[HSE06 on r²SCAN geometries] amorphous oxide with a metal composition of In:Ga:Zn = 5:1:6, O atom (bonded to 1 In and 2 Zn; 3.17 Å from the defect) at an O vacancy (charge 0; the missing O was bonded to 3 In and 1 Zn; nearest metals In at 1.5 Å, Zn at 1.8 Å, In at 2.3 Å, In at 2.9 Å and Zn at 3.3 Å) (remark: such values missed their lab check; a learned potential made the glass): ¹⁷O quadrupolar coupling constant C_Q = -3.52 MHz
[LAK on r²SCAN geometries] InGaZnO4 in the amorphous phase, O atom (neighbours Ga at 1.83 Å (which has 4 O), Zn at 1.97 Å (4 O), Zn at 2.04 Å (4 O), In at 2.41 Å (5 O); 2.52 Å from the defect) at interstitial H (charge -1; as H on metal; nearest metals In at 1.9 Å, Zn at 2.1 Å, Ga at 2.1 Å, Zn at 2.3 Å and In at 3.1 Å) (remark: such values missed their lab check; a learned potential made the glass; usually not the lowest form at this charge): ¹⁷O quadrupolar coupling constant C_Q = -3.04 MHz, η (EFG) = 0.76